compound & theory & distance to the closest Mo atom at the transition state for the easiest surface hop [Å] & vertical distance above the clean surface's outermost atom at the saddle of the minimum-barrier hop [Å] & Bader charge at the saddle point for the most favorable hop [e] & adatom spin moment magnitude (Hirshfeld) at the lowest-barrier hopping saddle point [Bohr magnetons] \\
\hline
Cu adatom on Mo(100) & DFT (PBEsol) & 2.49 & 1.75 & -0.28 & 0.00 \\